First-principles data

With rev-vdW-DF2, we obtain for Hacac adsorbed on Al/Sc-terminated Al3Sc(111) (Hacac: acetylacetone (enol)) a change in zero-point energy upon adsorption of -0.02 eV, a net charge of the adsorbed species by Bader analysis of -1.61 e, a ΔΦ upon adsorption (1 adsorbate per 1.16 nm²) of -0.75 eV and a highest harmonic vibrational frequency of the adsorbate of 3563 cm⁻¹.

With rev-vdW-DF2, we obtain for SiH3OCH(CH2N(CH3)2)(CH3) adsorbed on Ni/Si-terminated NiSi(010) (axes b < a < c) a change in zero-point energy upon adsorption of -0.03 eV, a net charge of the adsorbed species by Bader analysis of -0.29 e, a ΔΦ upon adsorption (1 adsorbate per 1.16 nm²) of -1.74 eV and a highest harmonic vibrational frequency of the adsorbate of 3026 cm⁻¹.

Calculations on AlH3 adsorbed on Al-terminated RuAl(100) with rev-vdW-DF2 yield a change in zero-point energy upon adsorption of 0.11 eV, a net charge of the adsorbed species by Bader analysis of -0.41 e, a ΔΦ upon adsorption (1 adsorbate per 1.07 nm²) of 0.48 eV and a highest harmonic vibrational frequency of the adsorbate of 1811 cm⁻¹.

With rev-vdW-DF2, we obtain for SiF2 adsorbed on Si-terminated C54-TiSi2(111) a change in zero-point energy upon adsorption of 0.05 eV, a net charge of the adsorbed species by Bader analysis of -0.23 e, a ΔΦ upon adsorption (1 adsorbate per 1.36 nm²) of 0.25 eV and a highest harmonic vibrational frequency of the adsorbate of 821 cm⁻¹.

Calculations on I_ad on the Si-terminated (112) facet of tetragonal WSi₂ with rev-vdW-DF2 yield a change in zero-point energy upon adsorption of 0.01 eV, a net charge of the adsorbed species by Bader analysis of -0.46 e, a ΔΦ upon adsorption (1 adsorbate per 1.24 nm²) of 0.21 eV and a highest harmonic vibrational frequency of the adsorbate of 133 cm⁻¹.

With rev-vdW-DF2, we obtain for cod adsorbed on Rh(211) (cod: 1,5-cyclooctadiene) a change in zero-point energy upon adsorption of -0.03 eV, a net charge of the adsorbed species by Bader analysis of -0.06 e, a ΔΦ upon adsorption (1 adsorbate per 1.07 nm²) of -0.95 eV and a highest harmonic vibrational frequency of the adsorbate of 2978 cm⁻¹.

With rev-vdW-DF2, we obtain for CH₂CCHCCH* on Al/Co-terminated CoAl(110) a change in zero-point energy upon adsorption of 0.06 eV, a net charge of the adsorbed species by Bader analysis of -1.77 e, a ΔΦ upon adsorption (1 adsorbate per 0.91 nm²) of -0.73 eV and a highest harmonic vibrational frequency of the adsorbate of 3024 cm⁻¹.

Calculations on SiH₃OC(CH₃)(CHC(CH₃)(O)) adsorbed on the Ir(211) surface with rev-vdW-DF2 (remark: a lower, chelated state may have been missed; some starts fell apart, so it may be short-lived) yield a change in zero-point energy upon adsorption of -0.02 eV, a net charge of the adsorbed species by Bader analysis of -0.33 e, a ΔΦ upon adsorption (1 adsorbate per 1.09 nm²) of -0.98 eV and a highest harmonic vibrational frequency of the adsorbate of 3044 cm⁻¹.